crystal; symmetry; case; theory; result
GaInS₂Se; #8; (001) plane strained biaxially by +2.25%; hybrid DFT (HSE06); "theoretical lowest direct bandgap 1.462 eV; ΔE vs. the undeformed cell 4.922 meV/atom; average in-plane stress (tensile positive) 1.324 GPa"
Be₃Mg₂S₂Se₃; #160; -; DFT (r2SCAN); theoretical lowest direct bandgap 3.324 eV
PdCs₂H₄; #136; uniaxial strain ∥ [001]: +3.6%, transverse dimensions constant; DFT-PBEsol; theoretical lowest direct bandgap 2.949 eV
MgCN₂; #166; (0001) plane strained biaxially by +2%; evGW@r2SCAN; theoretical lowest direct bandgap 7.256 eV
Rb₄I₃BrF₄; #38; uniaxial strain ∥ [001]: +1.5%; DFT (LDA); theoretical lowest direct bandgap 1.463 eV
Mo₂YLaN₆; #6; uniaxial strain ∥ [001]: -1.2%; hybrid DFT (HSE06); theoretical lowest direct bandgap 2.296 eV
ZrCoBi; F-43m; -; hybrid DFT (HSE06); theoretical lowest direct bandgap 2.348 eV
Ba₄SiGe; #166; -; DFT (r2SCAN); theoretical lowest direct bandgap 0.172 eV